{"formula": "ordered Hg0.6Zn0.4Te", "sg": "Cm", "xc": "r²SCAN0", "theoretical widest band gap in the vicinity of the Fermi level [eV]": 1.423, "theoretical energy gap between occupied and unoccupied states [eV]": 1.423}
{"formula": "YPt2Sn", "case": "(10-10) film, about 12 Å thick, with Ni for the outermost Pt", "xc": "optPBE-vdW", "density of states N(E) averaged over approximately E_F ± 0.2 eV [states/eV per atom]": 0.528}
{"formula": "Hf3Cu4Si4", "sg": "C2/m", "case": "H(i)[0], 33-atom supercell, referenced to the pure elements", "xc": "PET-OMAD-S (machine-learned potential)", "formation energy E_f [eV]": 0.24}
{"formula": "La2Zn2Al3", "sg": "P21/m", "xc": "r2SCAN", "density of states N(E) averaged over approximately E_F ± 0.4 eV [states/eV per atom]": 0.504}
{"formula": "LuBiO4", "sg": "P2/c", "case": "(001) surface, 5.4 Å film", "xc": "r2SCAN", "VBM depth below vacuum [eV]": 7.54}
{"formula": "Ge8SSe6Te", "sg": "P1", "case": "V(Ge)[0] (site 4 of 8), 32-atom supercell, referenced to the pure elements", "xc": "r2SCAN", "remark": "doubtful: it relaxed to a cell whose proportions differ from the given one's by over 8%", "formation energy E_f [eV]": 0.27}
{"formula": "CsRbAg2S6", "sg": "C2", "xc": "LDA", "conduction-band effective mass [mₑ]": 0.32}
{"formula": "ZrAu4", "sg": "I4/mmm", "xc": "PET-OMAD-S (machine-learned potential)", "atomic volume [Å³/atom]": 17.8}